First-principles data

At the r2SCAN level, ZrAg2Zn9 (space group R-3m) shows a n(Zr 4d) per atom summed over filled states of 3.7, a centre of gravity of the occupied Zr 4d states with respect to the Fermi energy of -2.03 eV, a n(Ag 4d) per atom summed over filled states of 9.9, a centre of gravity of the occupied Ag 4d states with respect to the Fermi energy of -5.09 eV, a n(Zn 3d) per atom summed over filled states of 10 and a centre of gravity of the occupied Zn 3d states with respect to the Fermi energy of -8.04 eV.
At the r2SCAN level, Mg3Ag2Al (space group Fd-3m) shows a R(450 nm) of 74 %, a R(550 nm) of 78 %, a R(633 nm) of 79 % and a R(650 nm) of 79 %.
According to r2SCAN, FeMoTe₂ (space group P3m1) (remark: With all its spins parallel, the crystal lies 33 meV per spin above this order in r2SCAN+rVV10, which is far less than in the model. So its spins don't follow the model, and none of these values can be relied on) has a Weiss temperature of -622 K.
At the r2SCAN shifted to the HSE06 gap level, Ba₂CuSn₂F₁₄ (space group C2/c) shows an index of refraction along b at a wavelength of 589 nm of 1.45, a n(589 nm) at 43° from the a axis of 1.46 and a principal index of refraction at λ = 589 nm with vibration direction 44° from c of 1.47.